- gaseous MoO2Cl(NH2), name: amidochlorodioxomolybdenum: ωB97X-D3(BJ) widest angle at molybdenum between Mo–N and Mo–O bonds 109 °, angle between two Mo–O bonds 110 °